Calculated properties

With DFT-r2SCAN, we obtain for O interstitial near the amorphous Al<sub>2</sub>O<sub>3</sub>/amorphous InGaZnO<sub>4</sub> interface (d = 6.0 Å from interface 2 into the a-InGaZnO<sub>4</sub>, bonded to 2 O (charge +2), bonded to 1 Ga, 3 In and 1 Zn (charge -2)) (remark: one site in one model; the glass itself may hold the carrier; includes a wider rearrangement of the stack; the defect moves or rebonds away from this site; not converged with the cell's size; the same calculation in HSE06 missed its lab check) an E<sub>t</sub> − E<sub>v</sub> (+2/0), a-InGaZnO<sub>4</sub> of 0.24 eV and an E<sub>t</sub> − E<sub>v</sub> (0/-2), a-InGaZnO<sub>4</sub> of 0.84 eV.
Calculations on C_O near the a-SiO<sub>2</sub>/a-InGaZnO<sub>4</sub> interface (model 2) (1.7 Å from interface 1 on the amorphous SiO<sub>2</sub> side) with HISS (remark: one site in one model; a metastable level in HSE06; includes a wider rearrangement of the stack; an unsure charge correction; the same calculation in HSE06 missed its lab check) yield an E<sub>t</sub> − E<sub>v</sub> (+4/+3), a-InGaZnO<sub>4</sub> of 2.33 eV and an E<sub>t</sub> − E<sub>v</sub> (+3/+2), a-InGaZnO<sub>4</sub> of 2.74 eV.